* iridium thermal ALD on the Ir(100) surface by alternating Ir(CH<sub>2</sub>CHCH<sub>2</sub>)<sub>3</sub> and O<sub>3</sub> pulses, doses: 10 Pa for 2 s then 100 Pa for 10 s, with 5 s purges: a mean-field microkinetic model on optB88-vdW//rev-vdW-DF2 (worse than guessing on published processes) (remark: this model missed its lab check; the model has no sink for the precursor's carbon, so any that stays limits growth; no growth of Ir, with solid IrO2 favoured; that may be false, as this functional puts deposition too far uphill) net Ir growth per cycle (100 °C) 0.015 atoms/nm²